Computed values

PBEsol ΔSCF on r2SCAN geometries gives the fluorine–sodium complex (F_O–Na_Sn) in romarchite (SnO) (charge 0, atom: Na with 1 F at 2.22 Å and 3 O at 2.27 to 2.35 Å, part of the defect) (remark: such values missed their lab check, which had only other elements) a Na 1s core-level binding energy shift relative to substitutional Na on the Sn site in charge state -1 of 0.36 eV.